freestanding (011)-oriented HfO2 thin film 8 cation layers thick, cut from the ferroelectric orthorhombic Pca2_1 phase, polar axis c, with 1 × (O²⁻ added on the positive face and O²⁻ taken off on the negative face) per 37 Å² cell by r2SCAN+rVV10 (remark: not checked against measurements; includes the effect of the field from its faces' net charge; it may have no barrier to the lower form; only metastable) → half the slab's total excess 2D stress along the 5.22 Å lattice vector (tensile positive) -2.29 N/m, half the slab's total excess 2D stress perpendicular to the 5.22 Å lattice vector (tensile positive) 6.00 N/m, abs. excess shear stress (per face, along the 5.22 Å cell axis) 0.04 N/m